Calculated properties

formula & space group & method & result \\
\hline
Gd$_2$Ge$_2$O$_7$ & P1, triclinic & r²SCAN & elastic stiffness constant C$_{45}$ 1.9 GPa; elastic stiffness constant C$_{46}$ -2.5 GPa; elastic stiffness constant C$_{56}$ -10.1 GPa \\
Cu$_3$Au$_2$Al$_2$ & C2/m, monoclinic & r²SCAN & elastic stiffness constant C$_{46}$ -2.7 GPa \\
BaRhN & P4$_2$/mmc, tetragonal & r²SCAN & elastic stiffness constant C$_{11}$ 262 GPa; elastic stiffness constant C$_{12}$ 41.7 GPa; elastic stiffness constant C$_{13}$ 50.3 GPa; elastic stiffness constant C$_{33}$ 128 GPa; elastic stiffness constant C$_{44}$ 28.2 GPa; elastic stiffness constant C$_{66}$ 21.6 GPa \\
ScTi$_2$Rh$_3$ & P4/mmm, tetragonal & r²SCAN & elastic stiffness constant C$_{11}$ 256 GPa; elastic stiffness constant C$_{12}$ 119 GPa; elastic stiffness constant C$_{13}$ 138 GPa; elastic stiffness constant C$_{33}$ 207 GPa; elastic stiffness constant C$_{44}$ 56.5 GPa; elastic stiffness constant C$_{66}$ 49.7 GPa \\